Compound, Symmetry, Case, Theory, Vacuum work function [eV]
tetragonal NbPt2(1 1 0) slab, "I4/mmm, no. 139", thickness t = 7.2 Å, vdW-DF-cx, 4.59